trigonal LaThTc4 (P-3m1) by DFT-PBE → density 10.79 g/cm³, energy above competing phases 53 meV/atom, cohesive energy 6.37 eV/atom, states at Fermi level 1.15 per eV per atom
hexagonal AcInSi (P-6m2) by DFT (r2SCAN) → density 7.39 g/cm³, energy above competing phases 82 meV/atom, cohesive energy 4.08 eV/atom, states at Fermi level 0.31 per eV per atom
rhombohedral NaBaH3 (R-3c) by DFT (r2SCAN) → volume 15.8 Å³ per atom
D022 NbPd3 (I4/mmm) by DFT-PBE → magnetic moment 0.00 μB per atom
tetragonal CsIr2Sn2 (I4/mmm) by DFT (r2SCAN) → magnetic moment 0.00 μB per atom
trigonal BiInGeO6 (P312) by r2SCAN+rVV10 → formation energy -1.49 eV per atom
rhombohedral K2SiF6 (R-3m) by an estimate of Eu²⁺'s light (r2SCAN+U ΔSCF and a learned potential's force constants) → estimated Stokes shift of Eu²⁺ 0.24 eV, estimated width of Eu²⁺'s emission band at 300 K 190 meV
orthorhombic ScSbTe (Cmcm) by DFT-PBE → volume 30.5 Å³ per atom